First-principles data

formula; case; functional; remark; result
MoS2; Mo primary knock-on atom (PKA), 2H phase, CN = 6 (S), 150-atom supercell, T = 0 K, r2SCAN+rVV10 lattice parameters, v₀ ∥ [-1 0.52 0.48 0.11], 36° from a bond axis, miss distance 0.9 Å to the Mo atom 3.0 Å ahead, single MD trajectory, 32.6 eV PKA; RPBE on r2SCAN geometries; "not checked against measurements; run without spin, though a magnetic state lies lower"; stored defect energy after relaxation 8.50 eV
Zr substituting for Hf at the (110) twin boundary in monoclinic HfO2; charge 0, one solute atom per 1.15 nm²; r²SCAN; not checked against measurements; lowest segregation energy, referenced to a substitutional site in bulk HfO2 (negative values favour segregation) -0.03 eV